Simulation summary

- 4H-SiC, Be-B pair (Be$_{\mathrm{Si}}$–B$_{\mathrm{C}}$), 4H polytype, charge 0, spin 1/2, on the hexagonal site of Si and the quasi-cubic site of C, about Cs symmetry, nucleus: Be with 3 C at 1.77 to 1.82 Å, part of the defect, 2.44 Å from the atom with the most spin: DD-PBE0 on HSE06 geometries (remark: this charge is never the stable one; probably depends on the cell's size) isotropic ⁹Be hyperfine coupling a 1.46 MHz, axial ⁹Be hyperfine coupling b (A∥ = a + 2b) -0.60 MHz, quadrupole coupling eQVzz/h of ⁹Be 2.04 MHz, net spin on the atom (in its Voronoi cell) 0.014 electrons